Compound	Space group	System	Theory	Remark	Result
Si2N2O	Cmc21	Al on Si's site next to interstitial H, charge +1, spin 1/2, about C1 symmetry, nucleus: O with 2 Si at 1.60 to 1.64 Å, 2.64 Å from the atom with the most spin	DD-PBE0 on HSE06 geometries	-	a_iso(¹⁷O) -12.5 MHz; b(¹⁷O) in A∥ = a + 2b -5.08 MHz; electric quadrupole interaction constant eQV_zz/h of O-17 -5.14 MHz; atomic spin population (Voronoi partitioning) 0.026 electrons
monoclinic HfO2	P21/c	Co on Hf's site, charge -1, spin 2, about C1 symmetry, nucleus: O with 3 Hf at 2.12 to 2.22 Å and 1 Co at 2.17 Å, 2.17 Å from the atom with the most spin	DFT-HSE06	-	a_iso(¹⁷O) -9.84 MHz; b(¹⁷O) in A∥ = a + 2b -3.70 MHz; electric quadrupole interaction constant eQV_zz/h of O-17 -1.30 MHz; EFG asymmetry parameter η 0.41; atomic spin population (Voronoi partitioning) 0.085 electrons; integrated s spin density inside the atomic PAW sphere 0.005 electrons
quartz (SiO2)	P3_221, trigonal	C-Ge pair (C_O–Ge_Si), charge -1, spin 1/2, about C1 symmetry, nucleus: O with 2 Si at 1.59 to 1.63 Å, 2.76 Å from the atom with the most spin	DFT-HSE06	-	a_iso(¹⁷O) -6.61 MHz; b(¹⁷O) in A∥ = a + 2b -1.33 MHz; electric quadrupole interaction constant eQV_zz/h of O-17 -5.15 MHz; EFG asymmetry parameter η 0.32; atomic spin population (Voronoi partitioning) 0.008 electrons; integrated s spin density inside the atomic PAW sphere 0.001 electrons
α-Al2O3	R-3c, rhombohedral	O-O pair (O_i–O_i), charge +2, spin 1, about C1 symmetry, nucleus: O with 1 O at 1.31 Å and 1 Al at 1.79 Å, part of the defect, 3.4 Å from the atom with the most spin	DFT-HSE06	-	a_iso(¹⁷O) -22.4 MHz; b(¹⁷O) in A∥ = a + 2b -47.9 MHz; electric quadrupole interaction constant eQV_zz/h of O-17 14.3 MHz; EFG asymmetry parameter η 0.84; atomic spin population (Voronoi partitioning) 0.518 electrons; integrated s spin density inside the atomic PAW sphere 0.009 electrons
InGaZnO4	P2/m	N on O's site next to Sn on Ga's site, Ga and Zn ordered in rows, charge +1, spin 1/2, on the O site with 2 Ga and 2 Zn at a mean 2.03 Å, about C1 symmetry, nucleus: O with 1 Zn at 1.99 Å and 3 In at 2.16 to 2.17 Å, 2.89 Å from the atom with the most spin	PBEsol on HSE06 geometries	-	a_iso(¹⁷O) -8.28 MHz; b(¹⁷O) in A∥ = a + 2b -8.34 MHz; electric quadrupole interaction constant eQV_zz/h of O-17 0.18 MHz; atomic spin population (Voronoi partitioning) 0.050 electrons
wurtzite ZnO	-	O self-interstitial (O_i), charge +1, spin 1/2, about C1 symmetry, nucleus: O with 1 O at 1.32 Å and 2 Zn at 2.07 Å, part of the defect and with the most spin, mean of 2 alike	r²SCAN on HSE06 geometries	in a test radical the isotropic part was over 25% off the all-electron value	a_iso(¹⁷O) -57.8 MHz; b(¹⁷O) in A∥ = a + 2b -71.2 MHz
baddeleyite (ZrO2)	-	O self-interstitial (O_i), charge +1, spin 1/2, about C1 symmetry, nucleus: O with 3 Zr at 2.06 to 2.15 Å and 1 O at 2.32 Å, 2.32 Å from the atom with the most spin	r²SCAN on HSE06 geometries	this charge is never the stable one; in a test radical the isotropic part was over 25% off the all-electron value	a_iso(¹⁷O) -26.3 MHz; b(¹⁷O) in A∥ = a + 2b -18.7 MHz
monoclinic Ga2O3	-	Al-O pair (Al_Ga–O_i), charge +1, spin 1/2, on the Ga site with 6 O at a mean 2.00 Å, about C1 symmetry, nucleus: O with 1 O at 1.31 Å and 1 Al at 1.91 Å, part of the defect and with the most spin	DFT-HSE06	-	a_iso(¹⁷O) -48.4 MHz; b(¹⁷O) in A∥ = a + 2b -92.8 MHz; electric quadrupole interaction constant eQV_zz/h of O-17 14.8 MHz; EFG asymmetry parameter η 0.89; atomic spin population (Voronoi partitioning) 0.512 electrons; integrated s spin density inside the atomic PAW sphere 0.009 electrons